First-principles data

Task: estimate the Ziman's formula (on r2SCAN's electron-phonon coupling, with PBEsol's spin-orbit correction) result for Sc₂TcAu [No. 225] (spin-orbit: if heavy).
Answer: phonon-limited TCR at 300 K (r2SCAN, including any SOC correction) 0.372 % per K

Q: What does r²SCAN give for Lu3Au3Sb4 [I-43d]?
A: The formation energy from the elements is -0.8 eV/atom.

Q: What does the Boltzmann equation for a metal (on r2SCAN's electron-phonon coupling, with PBEsol's spin-orbit correction) give for NbW₇ [No. 123]?
A: The electron MFP at 300 K (r²SCAN, incl. SOC correction if any) is 24.3 nm, the r2SCAN electron-phonon resistivity at 300 K, SOC-corrected where applicable is 6.44 uOhm cm, the electrical resistivity of a square nanowire 8 nm wide at 300 K (r2SCAN, with any SOC correction) is 24.0 uOhm cm, the r2SCAN Drude scattering time τ of electrons at 300 K, including any SOC correction is 22.8 fs, the ratio of worst-direction to best-direction resistivity in r2SCAN, after any SOC correction is 1.00 and the electrical resistivity due to phonon scattering at 300 K in the direction of highest conductivity (r²SCAN plus any spin-orbit coupling correction) is 6.44 uOhm cm.

Q: What does r²SCAN give for the Nb₆PtAl(211) surface [No. 200]?
A: The workfunction is 4.0 eV.

Task: estimate the r²SCAN result for the Be₆B₂S(001) surface [No. 71].
Answer: surface energy per unit area 1.1 J m⁻²

Task: estimate the a learned potential, on a structure that the potential relaxed and DFT didn't result for Na2TaN2 [P-3m1].
Answer: volume after relaxation with a machine-learning interatomic potential instead of DFT 15.08 Å³/atom, energy of formation ΔE_f from a machine-learned interatomic potential at the geometry optimized with that potential rather than DFT -0.710 eV/atom and energy relative to competing phases from a machine-learning potential, on a geometry optimized with the potential but not with DFT 70 meV/atom

Q: What does r²SCAN give for YMg(CN2)N [R3m]?
A: The static ε_r is 14.

Task: estimate the GGA-PBEsol result for LuCuO₂ [No. 166] (temperature: 300).
Answer: κ_L along the c axis at 300 K from the phonon BTE with PBEsol 15.69 W/(m·K)

Q: What does r2SCAN+U give for iron(III) fluoride (FeF₃) [No. 221]?
A: The modulus of rigidity is 52 GPa and the E-modulus is 136 GPa.

Q: What does r²SCAN give for the ScPtCd(130) surface [No. 63]?
A: The surface energy per unit area is 1.1 J m⁻².

Q: What does r2SCAN+rVV10 give for the (100) surface plane of trifluorosulfonium tetrafluoroborate ((SF₃)(BF₄)) [No. 121]?
A: The surface energy per unit area is 0.1 J m⁻².

Task: estimate the r²SCAN result for Ga₄OSe₅ [No. 156].
Answer: density 4.82 g/cc, signed distance to the hull of all other phases (positive above) 94 meV/atom and crystal binding energy relative to isolated atoms 3.52 eV/atom

Q: What does r2SCAN+rVV10 give for KTlIn₂TeSe₃ [No. 127]?
A: The density is 5.95 g/cc, the signed distance to the hull of all other phases (positive above) is 7 meV/atom and the crystal binding energy relative to isolated atoms is 3.23 eV/atom.

Q: What does r2SCAN+rVV10 give for the HgZn₂Te₂I₂(001) surface [No. 115]?
A: The surface energy per unit area is 0.1 J m⁻².

Task: estimate the r2SCAN's bands fitted to HSE06's (with spin-orbit coupling) result for cadmium diarsenide (CdAs₂) [No. 33] (temperature: 300, bands: hse06, carriers: holes, doping: 19).
Answer: energy gap E_g of the band structure used, at the HSE06+SOC level 1.65 eV

Q: What does r2SCAN+rVV10, harmonic give for ordered Mg₀.₂₅Zn₀.₇₅Se [No. 121] (element: Mg)?
A: The lowest Γ-point optical phonon frequency (r2SCAN, negative if imaginary) is 71 1/cm, the highest q = 0 phonon frequency from the analytic part of the r2SCAN dynamical matrix is 301 1/cm, the lowest cell-doubling phonon frequency (r2SCAN, negative if imaginary) is 51 1/cm, the softest unstable phonon frequency calculated with the r2SCAN functional (negative, or 0 if there is none) is 0 1/cm, the max. phonon freq. (r2SCAN) is 320 1/cm and the mean phonon wavenumber at the r²SCAN level is 165 1/cm.

Q: What does r2SCAN+U give for lithium nickel oxide (LiNiO₂) [No. 12]?
A: The spin-phonon frequency shift Δω at Γ is 51 1/cm and the wavenumber of the softest optical mode at Γ across the two spin configurations is 122 1/cm.

Q: What does DD-r2SCANH with spin-orbit coupling give for MgHfSb₂O₈ [No. 65]?
A: The excess of the smallest direct bandgap over the fundamental bandgap at the DD-r2SCANH level is 0.00 eV.

Q: What does r2SCAN+rVV10 give for Be₃Te₅ [No. 134]?
A: The formation energy from the elements is -0.3 eV/atom.

Task: estimate the the Boltzmann equation for a metal (on r2SCAN's electron-phonon coupling, with PBEsol's spin-orbit correction) result for LuScTe₂ [No. 164] (spin-orbit: if heavy).
Answer: r2SCAN electron-phonon resistivity at 300 K, SOC-corrected where applicable 48.77 uOhm cm, electrical resistivity due to phonon scattering at 300 K in the direction of highest conductivity (r²SCAN plus any spin-orbit coupling correction) 34.33 uOhm cm, ratio of worst-direction to best-direction resistivity in r2SCAN, after any SOC correction 1.80, electron MFP at 300 K (r²SCAN, incl. SOC correction if any) 4.4 nm, Drude relaxation time at 300 K 9.8 fs and electrical resistivity of a square nanowire 8 nm wide at 300 K (r2SCAN, with any SOC correction) 45.6 uOhm cm

Q: What does r²SCAN give for the KHg₂AlTe₄(0001) surface [No. 152]?
A: The ionization potential is 4.8 eV.

Task: estimate the HSE result for NaGaGeO₄ [No. 62].
Answer: formation energy from the elements -1.8 eV/atom

Task: estimate the r2SCAN+D4 result for Bi₆PoTe₂ [No. 164].
Answer: cell volume per atom 36 Å³/atom

Q: What does HSE give for Li2Ti4O9 [P-3c1]?
A: The theoretical direct gap E_g^dir is 4.77 eV, the density is 3.87 g/cc and the signed distance to the hull of all other phases (positive above) is 14 meV/atom.